Simulation summary

Ag_Al at the Σ5 (210)[001] STGB in L1₂ Al₃Sc, areal solute density 1/1.12 nm⁻² | GGA-PBEsol (remark: not checked against measurements) | E_seg at the most stable segregation site, relative to a substitutional site in bulk Al₃Sc (negative if bound): -0.55 eV